Calculated properties

r2SCAN gives NbS [I41md] a D_calc of 6.64 g/cm3, a formation energy with respect to competing phases of 71 meV/atom, an atomization energy per atom of 5.77 eV atom⁻¹ and a Fermi-level density of states of 0.52 per eV per atom.